Computed values

compound	symmetry	system	theory	effective mass of electrons [mₑ]
RbScSe2	R3m	-	revTPSS	0.77
Cs$_{2}$BiSbS$_{4}$	#160	SL with (m, n) = (1, 1)	GGA-PBEsol	0.24
ordered Ba$_{0.5}$Sr$_{0.5}$MgPH	#156	SL with (m, n) = (1, 1)	LDA	0.37
delafossite CuAlO2	R-3m	-	GGA-PBEsol	0.69
ordered Sn$_{0.5}$Ge$_{0.5}$Se$_{0.25}$S$_{0.25}$Te$_{0.5}$	#6	-	rev-vdW-DF2	0.25
Rb2SrCaAsP	Pm	2 + 2 superlattice	HSE	0.25
B4 MgS	-	-	HISS	0.28
PbZrO3	Amm2	-	r²SCAN	0.36